We ran r²SCAN+rVV10 with HSE06 band edges on $\mathrm{W_{Cd}}$ in hexagonal CdSe (remark: unreliable, as a larger cell changes the relaxation energy greatly) and found that its avg. phonon energy (h⁺ capture at q = +1) is 22 meV. When an isolated neutral Ca–Y atom pair (lowest-energy electronic state found) is calculated with scalar-relativistic r²SCAN, the energy of the HOMO with the atoms 0.25 Å apart is -3.62 eV, the energy of the HOMO with the atoms 0.3 Å apart is -3.99 eV, the energy of the HOMO with the atoms 0.35 Å apart is -4.47 eV, the energy of the HOMO with the atoms 0.4 Å apart is -2.73 eV, the energy of the HOMO with the atoms 0.45 Å apart is -2.73 eV and the energy of the HOMO with the atoms 0.5 Å apart is -2.89 eV. When interstitial copper at a double Shockley-type stacking fault on (0001), (6,2) in Zhdanov notation, in CSi (P6$_{3}$mc) (polytype 4H, Zhdanov numbers along the outward normal of the Si face, net charge +1) is calculated with r²SCAN (VASP) (remark: not checked against measurements; uncertain by about 0.01 eV from the potential step across the fault), the ΔE$_{seg}$ (most stable site in or adjacent to the polar fault vs. the side where the guest is lower in energy, < 0 if bound) is 0.009 eV. When the reaction Y* + 3 F* + 3 SiH4(g) → Y vacancy + YH3(g) + 3 SiH3F(g) at a top Y atom (originally bonded to 8 F) on YF$_{3}$ (010) (lateral cell area of 1.66 nm²) is calculated with r²SCAN+rVV10 (remark: this method missed its lab check on which materials etch), the overall energy of reaction per atom etched is 10.56 eV. When the reaction O-H* + Hf(NMe2)4 → O-Hf(NMe2)3* + HNMe2 (Hf(NMe2)4 = tetrakis(dimethylamido)hafnium) at a full inhibitor layer of 2,2,6,6-tetramethyl-3,5-heptanedione (enol) (bound by Hthd + OH* → C11H19O2* + H2O; 1.4 per nm²) on OH-terminated amorphous SiO$_{2}$ (4.1 OH nm⁻²) (in-plane cell area 1.45 nm², pressure of the gas 10 Pa) is calculated with transition-state theory on rev-vdW-DF2//r²SCAN+rVV10 (remark: not checked against measurements; from a constrained structure, not a true saddle; one patch of a glass that a learned potential made; the reference layer relaxed to a lower form; the slab has a lower form; with estimated vibrations), the Arrhenius activation energy of the surface reaction starting from the adsorbed state at 250 °C is 1.29 eV, the log10 of the rate constant from the adsorbed state in s⁻¹ at 250 °C is -2.5, the base-10 logarithm of the reverse rate coefficient in s⁻¹ at 250 °C is 5.4 and the decadic logarithm of the reaction probability per incident molecule at 250 °C is -15.3. When Au on Si's site in β-Si3N4 (P63/m) (charge +1, spin 1, about C1 symmetry, nucleus: Si with 4 N at 1.70 to 1.76 Å, 1.76 Å from the atom with the most spin) is calculated with HSE06 hybrid DFT, the N↑ − N↓ in the atom's Voronoi cell is 0.008 electrons, the net s-electron spin within the atom's projector augmented-wave sphere is -0.001 electrons, the p-projected spin magnetization within the atom's PAW sphere is -0.004 electrons and the d contribution to the site's PAW-sphere spin magnetisation is 0.007 electrons. When an O atom (bonded to 2 In and 1 Zn; 3.84 Å from the defect) at an O vacancy (charge 0; the missing O was bonded to 3 In; nearest metals In at 1.4 Å, In at 2.1 Å, In at 2.4 Å, In at 3.3 Å and In at 3.3 Å) in amorphous In-Zn oxide (In:Zn = 2:1) is calculated with r2SCAN meta-GGA (remark: not checked against measurements; a learned potential made the glass; with the core hole its sign may differ), the initial-state O 1s binding energy relative to the average for oxygen in the defect-free film is -0.79 eV and the initial-state O 1s core-level binding energy shift relative to the same atom in the defect-free structure is -0.12 eV. When gaseous MoCl3(PMe3)2 (name: trichlorobis(trimethylphosphine)molybdenum) is calculated with r²SCAN-D4//ωB97X-D3(BJ) (remark: not checked against measurements), the vertical IP is 6.54 eV, the ionization energy (adiabatic) is 5.83 eV, the electron affinity (vertical) is 1.16 eV, the EA_adiab is 1.68 eV and the negative-ion vertical detachment energy is 1.98 eV. We ran HSE06 + Boltzmann transport with a constant mean free path on CaGaGe (P63/mmc) (r2SCAN structure) (remark: the same calculation in r2SCAN missed its lab check; the mean Hall coefficient's sign depends on the scattering that is assumed; so anisotropic that a polycrystal's value can lie far from the mean) and found that its normal Hall coefficient at 295 K (low field along a, negative for n-type conduction) is -18.7 ×10⁻¹⁰ m³/C, its ordinary Hall coefficient R$_{0}$ in the low-field limit (T = 295 K, H ∥ c, negative for electrons) is 8.34 ×10⁻¹⁰ m³/C and its low-field ordinary Hall constant at 295 K, averaged over field directions (positive if hole-like) is -9.66 ×10⁻¹⁰ m³/C. When the dissociative (e,2e) reaction of gas-phase RuI(CO)$_{3}$ leading to neutral Ru(CO)$_{3}$ and the I⁺ ion is calculated with B2GP-PLYP-D3(BJ)//ωB97X-D3(BJ) (remark: not checked against measurements; includes a large, rough spin-orbit shift), the thermodynamic energy threshold E$_{thr}$ at 0 K is 12.60 eV. When a Zn atom (bonded to 4 O; 3.22 Å from the defect) at interstitial H (charge -1; as H on metal; nearest metals In at 1.8 Å, Zn at 1.8 Å, In at 3.0 Å, Zn at 3.1 Å and Zn at 3.2 Å) in amorphous indium gallium zinc oxide with an atomic ratio of In:Ga:Zn = 2:1:2 is calculated with LAK on r²SCAN geometries (remark: such values missed their lab check; a learned potential made the glass; usually not the lowest form at this charge; the sign means little, as η is near 1), the QCC C_Q for Zn-67 is 22.1 MHz. When the gas-phase reaction GeBr4 → GeBr3 + Br is calculated with PBE0-D3(BJ), the Ge-Br bond distance to the departing ligand in the reactant complex is 2.276 Å, the sum of Wiberg-Mayer bond orders to the leaving ligand is 0.92, the compliance-based force constant of the bond that breaks is 218 N/m, the atoms-in-molecules (AIM) charge on the leaving ligand in the reactant is -0.40 e and the electronic dissociation energy with fragments kept at their geometries in the reactant is 310 kJ/mol. We ran HSE06 hybrid DFT on $\mathrm{F_{i}}$ in GaSb (remark: an unsure finite-size correction; a lower state may be missing; spin-orbit coupling matters here, and is left out; this method missed its lab check) and found that its (+/−) transition level above the valence band is 0.15 eV and its (+/−) transition level below the conduction band is 0.73 eV. When the reaction CH2C* → CH2* + C* on Mo(111) is calculated with rev-vdW-DF2 (remark: not checked against measurements), the surface reaction energy ΔE, each adsorbate in its own cell is 0.28 eV. When tetragonal (P42/nmc) HfO2 with Zr on 75% of the cation sites (stress-free, one quasi-random Zr24Hf8O64 cell) is calculated with r2SCAN meta-GGA (remark: the same calculation in r2SCAN+rVV10 missed its lab check), the direction-averaged clamped-strain static permittivity is 65.1, the lowest principal low-frequency permittivity at constant strain, electronic plus ionic is 17.7, the intermediate principal clamped static permittivity ε^S is 87.2 and the largest principal low-frequency dielectric constant, clamped (fixed strain) is 90.2. We ran r²SCAN with HSE06 band edges on $\mathrm{Hf_{Pb}}$ in ordered PbZr$_{0.5}$Ti$_{0.5}$O$_{3}$ (R3m) (substitutional site 3a, coordination number 9 with O ligands, mean bond length at the site 2.77 Å) (remark: a lower state may be missing; a further charge may be stable) and found that its most positive thermodynamically stable charge state is 2 e and its lowest stable net charge is 0.00 e.